{"formula": "Se4Ti5", "sg": "I4/m", "case": "(101)-oriented surface, 12.9 Å film", "xc": "r2SCAN+D3(BJ)-ATM", "calculated band gap Eg [eV]": 0.00}
{"formula": "In2S5Zn2", "sg": "R3m", "case": "2D slab, 1 layer", "xc": "vdW-DF-cx", "energy of cleavage [J m-2]": 0.90}
{"formula": "Al5PtRh4", "sg": "P4/mmm", "case": "V_Al (q = 0) (site 2 of 3), 40-atom cell", "xc": "rev-vdW-DF2", "near-Fermi-level density of states (DOS, window half-width ≈ 0.4 eV) [states/eV per atom]": 0.308}
{"formula": "Ba2PPd6Si", "sg": "R-3m", "case": "C_i (q = 0), 30-atom cell", "xc": "r²SCAN", "near-Fermi-level density of states (DOS, window half-width ≈ 0.4 eV) [states/eV per atom]": 0.320}
{"formula": "Cu2O3Sr", "sg": "Cmmm", "case": "Co_Cu, 8.33% Co", "xc": "r²SCAN", "lattice parameter a [Å]": 3.939, "cell parameter along the b axis [Å]": 11.50, "lattice constant c [Å]": 3.503, "relative variation of the volume per atom [%]": 0.237}
{"formula": "NbPV", "sg": "P31m", "case": "Mo_V, 1 in 9", "xc": "r2SCAN+rVV10", "substitution energy E_sub [eV]": 0.58}
{"formula": "B2Co2Nb", "sg": "Cmc2_1", "xc": "r²SCAN", "V/N [Å^3/atom]": 9.6}
{"formula": "ordered HgSe0.5Te0.5", "sg": "P-4m2", "case": "(100)-oriented surface, 20.2 Å film", "xc": "DFT-LDA", "work function [eV]": 5.11}
{"formula": "Al4Co7RuTa4", "sg": "P-43m", "xc": "GGA-PBEsol", "calculated band gap Eg [eV]": 0.00}
{"formula": "Cl6KMnSb", "sg": "P312", "xc": "HSE", "calculated width of the largest electronic gap close to EF [eV]": 4.221, "calculated HOMO-LUMO energy gap ΔEHL [eV]": 4.221, "highest spin magnetic moment among all atomic sites [μB]": 4.574}
{"formula": "CsCl-type AgLa", "sg": "Pm-3m", "xc": "GGA-PBEsol", "near-Fermi-level density of states (DOS, window half-width ≈ 0.4 eV) [states/eV per atom]": 1.094}
{"formula": "Ba2InPt4Sn", "sg": "P-3m1", "case": "V_Pt (q = 0) (next to 3 In and 3 Pt), 32-atom cell", "xc": "GGA-PBEsol", "near-Fermi-level density of states (DOS, window half-width ≈ 0.4 eV) [states/eV per atom]": 0.458}
{"formula": "TaIrCo6", "sg": "P4/mmm", "case": "neutral Ir-on-Ta antisite, 32-atom cell", "xc": "EV93", "near-Fermi-level density of states (DOS, window half-width ≈ 0.4 eV) [states/eV per atom]": 1.193, "degree of spin polarisation around EF [%]": -38.09, "total spin moment per cell [μB]": 33.99, "highest spin magnetic moment among all atomic sites [μB]": 1.543}
{"formula": "As6Ga7Sb", "sg": "Cm", "case": "S_As (site 1 of 3), 1 in 12", "xc": "r²SCAN", "calculated HOMO-LUMO energy gap ΔEHL [eV]": 0.000}
{"formula": "BiSb3Te6", "sg": "Imm2", "case": "(010)-oriented surface, 12.6 Å film", "xc": "HSE12s", "remark": "doubtful: it includes the strain energy of another functional's geometry", "γ_surf [J m-2]": -0.16}
{"formula": "Cl6InK3", "sg": "R-3", "case": "Cu_i (q = 0), 30-atom cell", "xc": "DD-RSH-CAM", "calculated HOMO-LUMO energy gap ΔEHL [eV]": 3.270, "total spin moment per cell [μB]": 1, "highest spin magnetic moment among all atomic sites [μB]": 0.270}
{"formula": "NiAs-type TiSe", "sg": "P63/mmc", "case": "Sb substituting for Ti, 1 in 18", "xc": "r²SCAN", "remark": "doubtful: a label or description may not fit the structure that was computed", "avg. dopant–NN distance (6 neighbors) [Å]": 2.839}
{"formula": "Cu4NiPt4", "sg": "I4/mmm", "xc": "HSE", "near-Fermi-level density of states (DOS, window half-width ≈ 0.2 eV) [states/eV per atom]": 0.410}
{"formula": "Hf2Nb2CN2", "sg": "Imm2", "case": "(100) surface, 8.8 Å film", "xc": "HSE03", "remark": "doubtful: it includes the strain energy of another functional's geometry", "γ_surf [J m-2]": 1.75}
{"formula": "Cu2BiSbS2F4", "sg": "Amm2", "xc": "HSE", "remark": "doubtful: the cell and its end members may not have kept one structure", "E_mix (ref. CuBiSF2 and CuSbSF2, both Cmcm) [meV per atom]": 7.349}
{"formula": "Sb2Se2Te", "sg": "R-3m", "case": "Li_Sb, 1 in 26", "xc": "r2SCAN+rVV10", "remark": "doubtful", "substitution energy E_sub [eV]": -1.14}
{"formula": "platinum monosulfide", "sg": "P4_2/m", "xc": "HSE", "calculated band gap Eg [eV]": 1.26, "expt.": "PtS (tetragonal, B17, P42/mmc): optical gap = 0.8 eV (polycrystal)"}
{"formula": "ordered Mo0.25W0.75Te2", "sg": "Pm", "xc": "rVV10", "ΔHf [eV atom⁻¹]": -0.05}
{"formula": "SSb2Y3", "sg": "P-3m1", "xc": "PET-OMat-S (machine-learned potential)", "bulk modulus B [GPa]": 66}